Relaxed structures from a DFT study of the aqueous equilibrium [Ce(C6H5O7)(H2O)5]⁺ ⇌ [Ce(C6H5O7)(OH)(H2O)4] + H⁺; ligand, in any protonation state: citrate

They can include metastable forms and fragments. Learned potentials proposed many of the starting structures.

A dissolved species (6 C, 1 Ce, 15 H and 12 O atoms, charge +1, singlet), relaxed in B3LYP-D4 in a continuum of water:
34
pbc="F F F"
Ce 0.738 -0.927 0.793
O -0.92 0.246 0.273
C -0.953 1.067 -0.868
C -0.218 2.39 -0.572
C 1.203 2.284 -0.023
O 1.618 1.135 0.409
O 1.908 3.298 0.013
C -2.442 1.319 -1.21
C -2.787 2.4 -2.223
O -2.144 2.404 -3.377
O -3.665 3.223 -2.006
C -0.214 0.28 -1.986
O 0.526 -0.669 -1.574
O -0.346 0.6 -3.184
H -0.806 2.938 0.184
H -0.181 3.025 -1.468
H -2.948 1.584 -0.273
H -2.884 0.377 -1.576
O 2.915 -1.533 -0.303
O 1.205 0.074 3.039
O -1.066 -1.754 2.36
O 0.026 -3.14 -0.14
O 1.848 -2.738 2.223
H -1.417 1.689 -3.397
H 3.671 -1.638 0.298
H 3.209 -0.919 -0.996
H 2.026 0.586 3.118
H 1.181 -0.518 3.808
H -1.957 -1.75 1.975
H -0.933 -2.651 2.708
H -0.446 -3.089 -0.988
H -0.531 -3.682 0.443
H 2.215 -3.487 1.725
H 2.569 -2.426 2.795

A dissolved species (6 C, 1 Ce, 17 H and 13 O atoms, charge +1, singlet), relaxed in B3LYP-D4 in a continuum of water:
37
pbc="F F F"
Ce 0.499 -1.468 -0.081
O -0.657 0.47 -0.15
C -0.132 1.737 0.198
C -1.196 2.579 0.935
C -1.842 1.92 2.136
O -2.103 0.62 2.029
O -2.157 2.529 3.144
C 0.345 2.487 -1.072
C -0.649 2.53 -2.218
O -1.429 1.467 -2.375
O -0.709 3.463 -3.003
C 1.12 1.507 1.089
O 1.562 0.301 1.075
O 1.628 2.443 1.712
H -2.017 2.8 0.231
H -0.765 3.536 1.251
H 0.637 3.514 -0.824
H 1.234 1.974 -1.474
O -1.202 -1.823 -1.981
O 0.811 -3.479 -0.588
O 0.811 -2.155 2.327
O -1.711 -2.252 0.901
O 3.018 -1.785 0.091
O 1.527 -0.515 -2.16
H -1.726 0.288 1.168
H -1.269 0.842 -1.602
H -2.055 -1.381 -1.839
H -1.42 -2.761 -2.106
H 1.519 -4.049 -0.243
H 1.668 -1.894 2.701
H 0.723 -3.105 2.508
H -1.792 -2.129 1.862
H -1.9 -3.191 0.744
H 3.342 -2.653 0.38
H 3.412 -1.137 0.698
H 1.995 -1.154 -2.721
H 0.882 -0.078 -2.741

A dissolved species (6 C, 1 Ce, 15 H and 12 O atoms, charge +1, singlet), relaxed in B3LYP-D4 in a continuum of water:
34
pbc="F F F"
Ce 0.357 1.209 -0.545
O 0.191 -0.255 1.084
C -0.755 -1.295 1.074
C -1.167 -1.662 2.516
C -1.6 -0.499 3.386
O -2.47 -0.59 4.237
O -0.941 0.641 3.217
C -0.165 -2.551 0.409
C 0.374 -2.334 -0.977
O 0.55 -1.242 -1.508
O 0.676 -3.461 -1.599
C -1.99 -0.804 0.253
O -1.772 0.267 -0.431
O -3.051 -1.429 0.268
H -1.964 -2.415 2.509
H -0.29 -2.107 3.016
H -0.902 -3.366 0.378
H 0.68 -2.913 1.02
O 0.167 2.761 0.864
O -1.262 2.614 -1.923
O 2.758 0.518 -0.213
O 1.838 3.146 -1.377
O 1.03 0.971 -3.008
H -0.32 0.532 2.435
H 1.056 -3.27 -2.48
H -0.45 2.698 1.611
H -0.924 3.5 -2.131
H -2.12 2.759 -1.491
H 2.875 -0.44 -0.104
H 3.376 0.782 -0.913
H 2.233 3.682 -0.671
H 2.572 2.903 -1.964
H 0.588 1.577 -3.625
H 0.821 0.074 -3.317

A dissolved species (6 C, 1 Ce, 15 H and 12 O atoms, charge +1, singlet), relaxed in B3LYP-D4 in a continuum of water:
34
pbc="F F F"
Ce -0.037 -0.878 1.025
O 0.479 0.77 -0.165
C -0.448 1.41 -1.003
C -1.241 2.443 -0.177
C -1.894 1.924 1.105
O -1.531 0.774 1.577
O -2.736 2.633 1.671
C 0.283 2.1 -2.156
C 1.063 1.16 -3.045
O 1.762 1.727 -4.03
O 1.093 -0.055 -2.94
C -1.439 0.332 -1.534
O -1.437 -0.757 -0.846
O -2.173 0.56 -2.497
H -2.019 2.916 -0.793
H -0.545 3.242 0.131
H -0.429 2.65 -2.792
H 0.984 2.848 -1.75
O -0.183 -0.953 3.559
O -1.967 -2.452 1.342
O 0.899 -3.159 1.843
O 2.284 -0.344 1.787
O 1.16 -1.972 -0.9
H 1.67 2.697 -4.04
H -0.983 -0.536 3.918
H -0.14 -1.833 3.967
H -2.511 -2.598 0.55
H -1.735 -3.333 1.677
H 1.22 -3.727 1.123
H 1.638 -3.099 2.47
H 2.853 0.078 1.122
H 2.815 -1.059 2.176
H 1.157 -1.316 -1.634
H 2.091 -2.191 -0.738

A dissolved species with 12 outer waters (6 C, 1 Ce, 39 H and 24 O atoms, charge +1, singlet), relaxed in B3LYP-D4 in a continuum of water:
70
pbc="F F F"
Ce 0.027 0.042 0.559
O -1.718 0.949 -0.222
C -1.773 1.666 -1.425
C -1.229 3.096 -1.212
C 0.163 3.198 -0.602
O 0.661 2.177 -0.009
O 0.776 4.281 -0.676
C -3.256 1.69 -1.874
C -3.67 2.634 -2.992
O -2.965 2.623 -4.11
O -4.65 3.359 -2.89
C -0.866 0.903 -2.425
O -0.004 0.142 -1.893
O -1 1.06 -3.662
H -1.915 3.616 -0.521
H -1.229 3.663 -2.153
H -3.853 1.955 -0.993
H -3.543 0.671 -2.181
O 2.366 -0.183 -0.132
O 0.289 1.263 2.623
O -1.852 -0.654 2.042
O -0.379 -2.268 -0.219
O 1.318 -1.575 2.119
H -2.166 1.996 -4.03
H 2.536 -1.094 -0.466
H 2.78 0.469 -0.762
H 1.153 1.746 2.681
H 0.132 0.814 3.498
H -2.532 -1.126 1.491
H -1.607 -1.276 2.752
H -1.022 -2.308 -0.982
H -0.749 -2.894 0.457
H 1.733 -2.255 1.563
H 2.078 -1.078 2.546
O 2.225 -2.791 -1.008
H 2.627 -3.602 -0.663
H 1.287 -2.793 -0.705
O -1 -1.684 -4.488
H -1.074 -0.71 -4.429
H -0.063 -1.839 -4.231
O 2.745 2.428 2.659
H 2.963 2.904 1.816
H 2.942 3.052 3.373
O -2.234 -2.377 -2.15
H -2.544 -3.286 -2.282
H -1.827 -2.119 -3.02
O 3.293 -0.211 3.257
H 3.199 0.739 3.007
H 4.161 -0.48 2.919
O 3.483 1.715 -1.645
H 4.404 1.535 -1.887
H 3.523 2.454 -0.992
O 3.254 3.694 0.28
H 2.37 4.022 -0.039
H 3.842 4.464 0.289
O -3.544 -2.136 0.515
H -3.052 -2.926 0.822
H -3.244 -2.016 -0.405
O -0.553 -2.558 3.798
H -0.287 -3.177 4.495
H 0.264 -2.337 3.283
O 1.609 -1.498 -3.444
H 1.937 -2.112 -2.757
H 1.115 -0.827 -2.92
O -1.604 -3.894 1.578
H -1.297 -3.561 2.452
H -1.432 -4.848 1.574
O -0.165 0.014 4.961
H -0.959 0.36 5.397
H -0.399 -0.899 4.689

A dissolved species with 12 outer waters (6 C, 1 Ce, 39 H and 24 O atoms, charge +1, singlet), relaxed in B3LYP-D4 in a continuum of water:
70
pbc="F F F"
Ce -0.293 -0.503 -0.17
O -1.819 0.947 -0.447
C -1.981 1.713 -1.612
C -1.013 2.912 -1.583
C 0.455 2.606 -1.311
O 0.801 1.42 -0.95
O 1.276 3.532 -1.436
C -3.456 2.189 -1.644
C -3.856 3.277 -2.629
O -3.477 3.151 -3.888
O -4.546 4.227 -2.286
C -1.644 0.784 -2.805
O -1.004 -0.273 -2.5
O -1.972 1.095 -3.967
H -1.341 3.596 -0.784
H -1.061 3.477 -2.524
H -3.695 2.561 -0.64
H -4.102 1.317 -1.84
O 1.495 -1.447 -1.656
O 0.556 0.664 1.807
O -1.911 -0.97 1.632
O -1.255 -2.655 -0.761
O 1.091 -2.171 1.207
H -2.881 2.333 -4.015
H 1.729 -2.376 -1.512
H 2.323 -0.913 -1.514
H 1.447 1.1 1.684
H 0.657 0.165 2.659
H -2.746 -1.276 1.197
H -1.623 -1.69 2.243
H -0.958 -3.127 -1.592
H -1.374 -3.368 -0.072
H 1.308 -2.97 0.702
H 1.96 -1.789 1.513
O 3.037 1.63 1.769
H 3.122 2.073 2.646
H 3.31 2.291 1.082
O -0.259 -1.875 -4.613
H 0.646 -1.645 -4.871
H -0.493 -1.234 -3.9
O 3.376 0.385 -1.218
H 2.592 0.959 -1.063
H 3.791 0.305 -0.345
O 3.299 -1.03 2.196
H 4.188 -1.41 2.138
H 3.375 -0.074 1.952
O -3.888 -1.781 -0.069
H -4.442 -2.544 0.152
H -3.134 -2.153 -0.571
O 1.284 -0.617 4.101
H 2.124 -0.855 3.655
H 1.53 0.058 4.752
O -0.508 -3.994 -2.94
H 0.345 -4.434 -2.803
H -0.336 -3.292 -3.619
O -0.761 -2.986 3.055
H -0.574 -3.007 4.005
H 0.074 -2.727 2.603
O 3.662 3.463 -0.137
H 4.339 3.111 -0.734
H 2.825 3.456 -0.669
O 3.174 2.767 4.274
H 2.288 2.975 4.611
H 3.543 2.152 4.927
O -1.612 2.504 1.988
H -1.945 2.111 1.158
H -0.789 1.99 2.116
O -1.713 -4.576 1.051
H -1.166 -5.366 0.925
H -1.393 -4.171 1.891

A dissolved species with 12 outer waters (6 C, 1 Ce, 41 H and 25 O atoms, charge +1, singlet), relaxed in B3LYP-D4 in a continuum of water:
73
pbc="F F F"
Ce 0.028 -0.637 -0.233
O -1.668 0.211 0.713
C -2.388 -0.387 1.743
C -3.452 -1.321 1.14
C -2.937 -2.307 0.097
O -1.751 -2.184 -0.37
O -3.719 -3.206 -0.281
C -3.074 0.702 2.607
C -2.071 1.646 3.226
O -1.668 2.618 2.417
O -1.635 1.516 4.363
C -1.388 -1.219 2.598
O -0.211 -1.303 2.078
O -1.733 -1.747 3.657
H -3.968 -1.886 1.929
H -4.212 -0.701 0.637
H -3.648 0.22 3.407
H -3.755 1.262 1.952
O 0.647 1.627 0.8
O -1.123 0.901 -1.781
O 2.459 -0.719 0.756
O 0.873 -3.036 -0.043
O 1.884 0.57 -1.601
O 0.225 -1.68 -2.607
H -0.915 3.184 2.843
H 1.325 1.704 1.519
H -0.195 1.866 1.227
H -1.551 1.659 -1.306
H -0.586 1.301 -2.507
H 2.874 0.13 0.534
H 2.462 -0.769 1.745
H 1.838 -3.137 -0.19
H 0.445 -3.604 -0.725
H 1.512 1.095 -2.343
H 2.421 -0.127 -2.044
H -0.057 -2.628 -2.559
H 1.197 -1.729 -2.779
O 0.573 1.741 -3.738
H 0.491 2.596 -4.185
H 0.301 1.042 -4.387
O -2.089 3.141 -0.514
H -2.116 2.94 0.439
H -1.222 3.584 -0.639
O -2.842 -5.063 -2.019
H -3.322 -4.927 -2.85
H -3.182 -4.359 -1.402
O -0.345 -0.447 -5.03
H -0.21 -0.968 -4.203
H 0.201 -0.887 -5.698
O 2.242 1.916 2.966
H 2.238 0.989 3.3
H 3.175 2.155 2.858
O -0.27 -4.319 -2.193
H -1.214 -4.639 -2.17
H 0.229 -4.966 -2.712
O 2.04 -0.776 3.437
H 2.398 -1.419 4.067
H 1.15 -1.103 3.159
O 0.617 3.912 -0.721
H 0.789 3.044 -0.284
H 1.084 3.887 -1.569
O 0.323 3.949 3.336
H 0.564 4.61 2.637
H 1.035 3.273 3.305
O 0.888 5.719 1.324
H 1.786 6.082 1.357
H 0.872 5.139 0.525
O 2.955 -1.646 -2.819
H 3.363 -2.178 -2.095
H 3.539 -1.711 -3.588
O 3.62 -2.843 -0.482
H 4.385 -3.308 -0.113
H 3.468 -2.047 0.078

A dissolved species with 12 outer waters (6 C, 1 Ce, 41 H and 25 O atoms, charge +1, singlet), relaxed in B3LYP-D4 in a continuum of water:
73
pbc="F F F"
Ce 0.193 -0.466 -0.135
O -1.633 0.2 0.695
C -2.394 -0.566 1.58
C -3.364 -1.436 0.768
C -2.672 -2.291 -0.291
O -1.414 -2.135 -0.497
O -3.352 -3.123 -0.923
C -3.152 0.367 2.563
C -2.216 0.992 3.575
O -1.366 1.879 3.073
O -2.207 0.678 4.758
C -1.424 -1.485 2.377
O -0.183 -1.331 2.064
O -1.848 -2.268 3.228
H -3.939 -2.103 1.426
H -4.085 -0.785 0.25
H -3.916 -0.203 3.104
H -3.638 1.15 1.963
O 0.495 1.825 0.922
O -0.857 1.196 -1.769
O 2.386 -0.472 1.304
O 1.36 -2.707 -0.047
O 2.223 0.754 -1.188
O 0.396 -1.29 -2.532
H -0.576 2.04 3.711
H 1.3 2.079 1.447
H -0.261 1.875 1.541
H -1.013 2.066 -1.37
H -0.573 1.365 -2.703
H 3.015 0.002 0.733
H 2.236 0.118 2.061
H 2.324 -2.652 0.036
H 1.174 -3.286 -0.827
H 2.235 1.701 -0.974
H 2.286 0.699 -2.173
H 0.565 -2.266 -2.569
H 1.098 -0.852 -3.066
O -1.707 -0.939 -4.388
H -1.013 -1.193 -3.742
H -2.442 -0.629 -3.811
O 2.105 0.385 -3.851
H 2.771 0.245 -4.539
H 1.347 0.869 -4.26
O -1.93 -4.636 -2.682
H -2.452 -4.064 -2.058
H -2.222 -4.374 -3.568
O 3.607 -1.968 3.447
H 3.37 -1.609 2.57
H 4.488 -1.608 3.633
O 2.582 2.74 2.351
H 2.765 3.577 1.848
H 3.413 2.241 2.359
O -3.409 0.138 -2.451
H -2.594 0.546 -2.087
H -3.952 0.885 -2.744
O 0.65 -3.967 -2.339
H -0.29 -4.271 -2.483
H 1.216 -4.519 -2.898
O -0.313 1.412 -4.433
H -0.658 2.145 -4.964
H -0.887 0.624 -4.621
O 2.783 4.976 0.832
H 2.11 4.7 0.161
H 3.61 5.08 0.337
O 0.818 2.069 4.435
H 1.042 1.104 4.475
H 1.452 2.43 3.777
O 1.273 -0.634 4.378
H 0.758 -0.918 3.593
H 2.157 -1.03 4.227
O 0.757 4.022 -0.767
H 0.584 3.222 -0.22
H 1.011 3.678 -1.637

A dissolved species (6 C, 1 Ce, 12 H and 11 O atoms, singlet), relaxed in B3LYP-D4 in a continuum of water:
30
pbc="F F F"
Ce -0.16 1.579 0.333
O -0.799 -0.409 -0.352
C -0.256 -1.558 0.26
C -0.989 -1.858 1.58
C -1.028 -0.741 2.622
O -0.815 0.475 2.238
O -1.298 -1.029 3.796
C -0.4 -2.765 -0.69
C 0.156 -2.549 -2.084
O 0.029 -1.326 -2.586
O 0.663 -3.441 -2.747
C 1.25 -1.279 0.564
O 1.571 -0.033 0.542
O 2.025 -2.204 0.825
H -0.568 -2.756 2.054
H -2.04 -2.087 1.336
H 0.065 -3.66 -0.26
H -1.477 -2.973 -0.814
O -1.375 3.219 0.909
O 1.588 2.687 1.785
O -1.405 1.988 -1.845
O 1.522 2.54 -1.318
H -0.366 -0.733 -1.87
H -1.405 4.031 0.375
H 1.672 3.652 1.717
H 2.493 2.339 1.737
H -1.162 1.4 -2.579
H -1.357 2.888 -2.204
H 2.455 2.386 -1.096
H 1.415 2.216 -2.227

A dissolved species (6 C, 1 Ce, 14 H and 12 O atoms, singlet), relaxed in B3LYP-D4 in a continuum of water:
33
pbc="F F F"
Ce 0.429 1.144 0.927
O -0.349 -1.054 0.057
C 0.424 -1.549 -1.045
C 1.613 -2.323 -0.47
C 2.488 -1.578 0.538
O 2.096 -0.426 0.975
O 3.536 -2.112 0.922
C -0.476 -2.445 -1.912
C -1.782 -1.763 -2.347
O -2.263 -2.023 -3.466
O -2.328 -0.976 -1.491
C 0.948 -0.347 -1.882
O 0.888 0.803 -1.302
O 1.409 -0.533 -3.009
H 2.259 -2.684 -1.283
H 1.227 -3.216 0.049
H -0.756 -3.33 -1.315
H 0.077 -2.796 -2.79
O 0.467 3.427 -0.179
O 1.787 2.259 2.075
O -1.155 2.558 2.415
O -0.387 -0.256 2.843
O -1.826 1.537 -0.285
H -1.284 -0.963 -0.328
H 0.46 4.183 0.429
H -0.293 3.56 -0.77
H 1.645 3.188 2.322
H -0.672 3.097 3.063
H -1.713 3.185 1.928
H -1.153 0.102 3.321
H -0.635 -1.158 2.579
H -2.592 1.712 0.283
H -2.088 0.779 -0.853

A dissolved species (6 C, 1 Ce, 10 H and 10 O atoms, singlet), relaxed in B3LYP-D4 in a continuum of water:
27
pbc="F F F"
Ce 0.855 1.709 0.801
O 0.156 0.24 -0.553
C 0.153 -1.118 -0.179
C 1.54 -1.727 -0.469
C 2.751 -0.995 0.12
O 2.596 0.18 0.632
O 3.856 -1.556 0.061
C -0.926 -1.854 -0.976
C -2.324 -1.338 -0.739
O -2.647 -0.475 0.062
O -3.22 -1.953 -1.511
C -0.128 -1.224 1.351
O 0.052 -0.131 2.005
O -0.452 -2.304 1.855
H 1.687 -1.736 -1.562
H 1.58 -2.774 -0.136
H -0.923 -2.93 -0.741
H -0.711 -1.769 -2.053
O 1.422 2.861 2.49
O -1.642 2.013 1.016
O 1.019 3.441 -1.01
H -4.113 -1.603 -1.325
H 2.098 3.554 2.397
H -2.031 1.179 0.67
H -2.024 2.727 0.481
H 0.628 3.229 -1.874
H 0.747 4.352 -0.812
